[r2SCAN+U] Ni2F5 (space group C2/m): ratio of absorption cross-section to particle volume for a small sphere suspended in water at wavelengths of 400 to 700 nm = 15 μm²/μm³, ratio of absorption cross-section to particle volume for a small sphere suspended in water at wavelengths of 700 to 1350 nm = 17 μm²/μm³
[r2SCAN+U] Ra2CoReO6 (space group Fm-3m): mean net atomic charge of Ra from Bader analysis = 1.64 e, mean net atomic charge of Co from Bader analysis = 1.40 e, mean net atomic charge of Re from Bader analysis = 2.77 e, mean net atomic charge of O from Bader analysis = -1.24 e
[r2SCAN+rVV10] Ca2P (space group I4/mmm): E_form = -1.07 eV atom⁻¹
[r2SCAN+rVV10] LaTeCl (space group Pnma): bulk elastic modulus = 62 GPa
[r²SCAN] Y2NiRuGa4 (space group Amm2): Y 4d partial density of states at the Fermi level per eV per Y atom = 0.81, Ni 3d partial density of states at the Fermi level per eV per Ni atom = 0.51, Ru 4d partial density of states at the Fermi level per eV per Ru atom = 0.96, Ga 4s partial density of states at the Fermi level per eV per Ga atom = 0.052, Ga 4p partial density of states at the Fermi level per eV per Ga atom = 0.44
[r2SCAN+U] Ca2MnAl2Si3O12(OH) (space group P2_1/m): elastic stiffness C46 = 7.0 GPa
[r²SCAN] Co5Ni2Rh (space group Pmmn): Co 3d partial density of states at the Fermi level per eV per Co atom = 0.50, Ni 3d partial density of states at the Fermi level per eV per Ni atom = 0.47, Rh 4d partial density of states at the Fermi level per eV per Rh atom = 0.35
[r²SCAN] Sc4AuSnO (space group Cmcm): mean Bader atomic volume of scandium = 11.9 Å³, mean Bader atomic volume of gold = 37.4 Å³, mean Bader atomic volume of tin = 38.7 Å³, mean Bader atomic volume of oxygen = 12.2 Å³
[r²SCAN] Ca2Ni16Ga (space group R3m): net magnetic moment μ = 0.43 μB/atom
[r²SCAN] SrInGa (space group Imm2): worst-axis resistivity scaling figure of merit ρ0 × λ = 56.7 ×10⁻¹⁶ Ω m²
[r2SCAN+U shifted to the HSE06 gap] Ca5Cr3O12Cl (space group P6_3): long-wavelength refractive index = 1.90, clamped-ion dielectric permittivity ε(∞) = 3.62, refractive index at 589 nm = 1.96, double refraction at long wavelengths = 0.009, Δn(589 nm) = 0.026, direct absorption edge (α = 1 μm⁻¹) = 2.40 eV
[r²SCAN] NdPtAl (space group Pnma): Fermi-level density of states = 0.59 per eV per atom
[r²SCAN] Ba2In2Ga (space group C2/m): imaginary part of the dielectric constant due to interband transitions at 0.5 eV = 29, imaginary part of the dielectric constant due to interband transitions at 0.75 eV = 24, imaginary part of the dielectric constant due to interband transitions at 1 eV = 21, imaginary part of the dielectric constant due to interband transitions at 1.25 eV = 19, imaginary part of the dielectric constant due to interband transitions at 1.5 eV = 19, imaginary part of the dielectric constant due to interband transitions at 2 eV = 12
[r2SCAN+U shifted to the HSE06 gap] Al4Cr2O9 (space group P-3c1): long-wavelength refractive index = 1.89, clamped-ion dielectric permittivity ε(∞) = 3.56, refractive index at 589 nm = 1.91, double refraction at long wavelengths = 0.008, Δn(589 nm) = 0.008, Abbe number = 47
[HSE06] MnPtGeO6 (space group P-31c): computed smallest valence-to-conduction band separation at the same k-point = 1.29 eV, computed Eg^SOC = 1.24 eV
[r2SCAN+rVV10] AgCuSnTe3 (space group P2_1/m): Ag 4d partial density of states at the Fermi level per eV per Ag atom = 0.13, Cu 3d partial density of states at the Fermi level per eV per Cu atom = 0.21, Sn 5s partial density of states at the Fermi level per eV per Sn atom = 0.19, Sn 5p partial density of states at the Fermi level per eV per Sn atom = 0.24, Te 5s partial density of states at the Fermi level per eV per Te atom = 0.018, Te 5p partial density of states at the Fermi level per eV per Te atom = 0.61